Computed values

Cu (copper) [Fm-3m], ordered alloy formed by replacing 1 out of every 16 Cu atoms with In, neutral Cu15In cell with Im-3m symmetry, [110] tension, lateral contraction and shears free to relax / DFT (r2SCAN) / d(Cu–Cu) (most elongated Cu–Cu bond, tensile strain ε = 0%): 2.507 angstrom / d(Cu–Cu) (most elongated Cu–Cu bond, tensile strain ε = 1%): 2.539 angstrom / d(Cu–Cu) (most elongated Cu–Cu bond, tensile strain ε = 2.5%): 2.586 angstrom / d(Cu–Cu) (most elongated Cu–Cu bond, tensile strain ε = 5%): 2.670 angstrom / d(Cu–Cu) (most elongated Cu–Cu bond, tensile strain ε = 6.2%): 2.713 angstrom / d(Cu–Cu) (most elongated Cu–Cu bond, tensile strain ε = 7.5%): 2.759 angstrom